Crystal	Symmetry	Case	Functional	Remark	Result
a-SiO2 with 4.1 surface OH sites per nm²	-	band of the bend of OH bonded to Si (the higher in wavenumber of 2 such; one mode per cell) at the reacting site before the step O-H* + HfCl4 → O-HfCl3* + HCl, slab model with a cell area of 1.5 nm²	r²SCAN+rVV10	such values missed their lab check in r2SCAN+rVV10; one small patch, and a learned potential made the glass	ν̃_harm 1078 cm^-1
Nb	Im-3m, #229	vacancy-mediated Na diffusion, substitutional on the Nb site, paired with V_Nb	r2SCAN	not checked against measurements	migration energy for three-dimensional diffusion 0.75 eV; peak energy of the highest impurity–vacancy exchange step, measured from the most strongly bound impurity–vacancy pair 0.07 eV; binding energy of the solute–vacancy pair (positive values mean binding) 0.59 eV
substitutional Nb at the Si site 2.1 Å below the Sc-terminated ScSi(010) surface	-	c shortest, b longest axis, Nb relaxes away from the substitutional position	rev-vdW-DF2	this method missed its lab check on pure metals; a host atom moved far off its site	formation energy of substitutional Nb on the Si site (referenced to the elemental solids) 3.01 eV; impurity segregation energy, E(this site) − E(same site type 5.4 Å deep) -0.62 eV
second intermediate in the aqueous cleavage of the Si-Si bond of Si(NH2)3-SiH3 (a cluster model of silicon-rich nitride) by F⁻	-	3 further explicit waters, etchant at 1 mol/L, associative path; at this point: with the bond broken and a new group on the center	ωB97M-V/SMD//B3LYP-D4	-	IAO charge on the central Si atom 1.85 e; leaving-silicon IAO charge -0.31 e; Wiberg bond index of the newly formed Si–F bond 0.60
MgO	-	Ti substitutional on Mg complexed with a Ga substitutional on Mg, charge 0, spin 1/2, about C2v symmetry, nucleus: O with 5 Mg at 2.09 to 2.13 Å and 1 Ti at 2.34 Å, 2.34 Å from the atom with the most spin, mean of 2 alike	DD-PBE0 on HSE06 geometries	this charge is never the stable one	a_iso(¹⁷O) 0.46 MHz; anisotropic ¹⁷O hyperfine coupling constant b (A∥ = a + 2b) -0.57 MHz; ¹⁷O CQ -0.78 MHz; Voronoi atomic spin population ρ 0.006 electrons
O vacancy close to the o-Hf0.5Zr0.5O2(100)/a-Al2O3 heterointerface	-	at a depth of 1.3 Å in amorphous Al2O3 from interface 1, 3-fold coordinated by Al	TASK	one site in one model; shallow levels aren't counted; includes a wider rearrangement of the stack; a lower structure may be missing	favoured charge state with the Fermi level at the valence band edge of orthorhombic Hf0.5Zr0.5O2 2 e; favoured charge state with the Fermi level at the conduction band edge of orthorhombic Hf0.5Zr0.5O2 0.00 e
Si0.5Ge0.5(100)-(2×1) with one H on each dimer atom, then O added at 3.3 per nm²	-	recoil ejection of SiHO from the surface, outward-normal kick to the whole SiHO group incl. shared ligands, 1 Si-Ge, 1 Si-O and 1 O-Si bonds to the surface, Si 1.36 Å below the highest atom, 1.22 nm² cell, 0 K, one trajectory, 11.79 eV recoil	r²SCAN molecular dynamics	-	kinetic energy of the SiHO centre-of-mass motion normal to the surface after 7.86 fs 9.03 eV; kinetic energy of the SiHO centre-of-mass motion normal to the surface after 16.75 fs 5.57 eV; kinetic energy of the SiHO centre-of-mass motion normal to the surface after 28.75 fs 3.17 eV; kinetic energy of the SiHO centre-of-mass motion normal to the surface after 43.75 fs 1.94 eV; kinetic energy of the SiHO centre-of-mass motion normal to the surface after 63.25 fs 1.15 eV; kinetic energy of the SiHO centre-of-mass motion normal to the surface after 88.75 fs 0.75 eV
reaction of the OH⁻ anion with Al(OH)2(H2O)–AsH2 (model compound for AlAs) that cleaves the Al–As linkage in water	-	explicit solvation by 3 extra waters, 1 molar etchant, hydrolytic mechanism	ωB97M-V/SMD//B3LYP-D4	this method missed its lab check; the metal has fewer neighbors than in many solids, so may react far more easily than its film; the metal may hold too few waters; ωB97M-V's barriers on metals are below measured ones	maximum Gibbs energy rise from the reactants or any minimum to a later transition state at 25 °C 21.5 kJ mol⁻¹; decadic logarithm of the Eyring–Polanyi rate per bond in s⁻¹ at 25 °C with etchant at 1 mol dm⁻³ 9.0
Mn substituting for Si at the coincidence interface of tetragonal WSi2(110) with Ti-terminated TiN(111)	-	substituting on the most compressed Si site, one solute atom per 0.71 nm², matched at 4:9 surface cells, rotated by 0.2°, TiN strained by 1.2% and 0.4%	r2SCAN	not checked against measurements; an idealized interface, with no sites tried inside the TiN	ΔE_seg from a substitutional site in bulk WSi2 (negative = attractive) 0.23 eV
ZnO	-	Os substitutional on Zn, charge +1, spin 3/2, about Cs symmetry, nucleus: Zn with 4 O at 1.92 to 2.07 Å, 2.96 Å from the atom with the most spin, mean of 2 alike	r²SCAN on HSE06 geometries	the ground state is unsure; the isotropic part lacks core polarization	isotropic hyperfine coupling constant of ⁶⁷Zn 5.05 MHz; axial component (A∥ − A_iso)/2 of the ⁶⁷Zn hyperfine tensor 0.16 MHz
polar orthorhombic Hf0.5Zr0.5O2 (space group Pca2_1) with 9.38% of the cations replaced by Sc and 9.38% by V	-	relaxed lattice parameters and positions (zero stress), one Hf13Zr13Sc3V3O64 SQS, no configurational averaging	r2SCAN	not checked against measurements; uncertain, as one strain is very soft	Hill-averaged bulk modulus 170 GPa; shear modulus (Voigt–Reuss–Hill average) 71 GPa
Pd2Si	P-62m, #189	freestanding (10-10) thin film (t = 1.68 nm), 21 atomic planes, both surfaces ending in Pd 0.34 Å above the adjacent Si plane as cut	r2SCAN	-	density of states at the Fermi level 0.201 states/(eV atom)
Ni2Si	Pnma, #62	freestanding (010) thin film (t = 0.92 nm), 5 atomic layers thick, [100] transport direction, T = 300 K	r2SCAN	not checked against measurements	ballistic conductance divided by width (Gb/W) 7.17 G₀/nm; Sharvin conductance per unit area 0.601 ×10¹⁵ S/m²; (G_bal/A)/(G_bal/A)_bulk 0.883; (σ/τ)/(σ/τ)_bulk at equal constant τ 0.603
Cu	Fm-3m, #225	randomly distributed substitutional W on Cu sites, concentration of 12.0 per 100 host sites	PBEsol	-	minimum interatomic distance r_min for W-W pairs 2.42 angstrom; minimum W–Cu nearest-neighbor distance 2.51 angstrom; minimum interatomic distance r_min for Cu-Cu pairs 2.41 angstrom
monoclinic HfO2	-	Ta substitutional on Hf complexed with a Sn substitutional on Hf, lowest-energy structure taken separately for each charge	HSE06	not checked against measurements	shift of the defect formation energy on -1.5% hydrostatic volume change, q = -1, Fermi level pinned at the valence band maximum 212 meV; shift of the defect formation energy on +1.5% hydrostatic volume change, q = -1, Fermi level pinned at the valence band maximum -200 meV; strain-induced shift in formation energy under -2% in-plane biaxial strain on (001), q = -1, EF = E_VBM 122 meV; strain-induced shift in formation energy under +2% in-plane biaxial strain on (001), q = -1, EF = E_VBM -307 meV; change in defect formation energy at -1% strain under uniaxial stress along [100], charge state -1, Fermi level at the VBM 83 meV; change in defect formation energy at +1% strain under uniaxial stress along [100], charge state -1, Fermi level at the VBM -88 meV
tetragonal P42/nmc Hf0.5Zr0.5O2 co-doped with Y on 6.25% of cation sites and Cl on 3.12% of anion sites	-	relaxed lattice parameters and positions (zero stress), one Hf15Zr15Y2O62Cl2 SQS, no configurational averaging	PBEsol	the same calculation in r2SCAN+rVV10 missed its lab check; the tetragonal cell is distorted, and is tetragonal only on average	εr^S (static, mean) 51.4; lowest principal static κ at fixed strain 21.1; median principal value of the static relative permittivity tensor, constant strain 56.4; maximum principal static dielectric constant, strain-clamped 76.6
GaP (F-43m) with Al on 3.12% of the Ga sites (7.7×10²⁰ cm⁻³)	-	periodic array of neutral dopants, at the undoped r2SCAN lattice, no spin-orbit coupling	TASK on r²SCAN geometries	not checked against measurements	free carriers per dopant in the host bands 0.00
WBr5 on the Si-terminated tetragonal WSi2(112) surface at an initial I coverage of 5.6 atoms/nm²	-	periodic surface cell of 1.24 square nanometres	r²SCAN+rVV10//rev-vdW-DF2	the same calculation in rev-vdW-DF2 missed its lab check on clean surfaces; the surface itself rearranges; the layer has a lower arrangement that the search missed; may include a further rebuilding of the surface; it binds differently on the clean surface	change in adsorption energy relative to the clean surface (positive = weaker binding) 3.12 eV
NbAs	I41md, #109	freestanding (001) thin film (t = 2.95 nm), thickness: 20 atomic layers, termination: asymmetric (Nb on top), adsorbate: O (ordered, top side only), coverage: 8.3 atoms/nm²	PBEsol on rescaled r²SCAN geometries	not checked against measurements	oxygen adsorption energy ΔE_ads per adatom (referenced to ½ O2, negative if favorable, without zero-point correction) -4.13 eV
Pt	Fm-3m, #225	substitutional Nb (Pt site) at the 1/2⟨110⟩ dislocation of edge character, b = 1/2⟨110⟩, ξ ∥ ⟨112⟩, (111) glide plane, defect repeated periodically every 9.6 Å along the line	r²SCAN on PBEsol geometries	this method missed its lab check in other metals	Eb to the dislocation, positive if attractive 0.07 eV
non-crystalline In-Ga oxide of metal composition In:Ga = 1:1	-	O atom (neighbours Ga at 1.83 Å (which has 3 O), In at 2.10 Å (6 O), In at 2.45 Å (6 O); 2.99 Å from the defect) at an O vacancy (charge +1; the missing O was bonded to 1 In and 2 Ga; nearest metals Ga at 1.6 Å, In at 2.1 Å, Ga at 2.8 Å, In at 3.4 Å and Ga at 3.5 Å)	r2SCAN	not checked against measurements; a learned potential made the glass	¹⁷O isotropic hyperfine coupling constant -32.4 MHz; smallest-magnitude principal component of the oxygen-17 hyperfine interaction -16.5 MHz; principal ¹⁷O hyperfine coupling constant of intermediate magnitude -17.2 MHz; largest-magnitude principal component of the oxygen-17 hyperfine interaction -63.6 MHz
rock-salt ZrN	Fm-3m	Sn on Zr's site next to a vacancy of Zr, in the lowest form on its migration path	r2SCAN	a rival form or path lies close; not checked against measurements	algebraically smallest eigenvalue of Pij, the elastic dipole tensor (positive if the crystal expands) -2.2 eV; median of the three elastic dipole tensor eigenvalues (positive when the crystal tends to expand) -2.1 eV; largest eigenvalue of the defect force-dipole tensor (positive when the defect expands the lattice) -2.1 eV
otherwise H-terminated Si0.25Ge0.75(001)-(2×1)	-	band of the antisymmetric B-H stretch of BH2 bonded to two Si (one mode per cell) at the reacting site after the step B2H6(g) → BH3* + BH3(g) (at the two atoms of one dimer (bare Si and bare Si)), slab model with a cell area of 2.5 nm²	rev-vdW-DF2	not checked against measurements; the product may have lower forms	integrated IR absorption intensity per cell, polarised along the surface normal 0.0 km/mol
free-standing 6-cation-layer film of hexagonal P-3m1 La2O3 with (0001) faces	-	orientation referred to a 3.9 × 3.9 × 6.1 Å cell, 2×2 in-plane repeat, clean slab, 1 Y replacing La per 53 Å² lateral cell, dopants in the central slab layers	LDA on r²SCAN+rVV10 geometries	not checked against measurements	solution energy (taking up bixbyite Y2O3 and giving off hexagonal La2O3) 0.365 eV per Y; vacuum-level step change abs(ΔE_vac(doped) − ΔE_vac(undoped)) 0.12 eV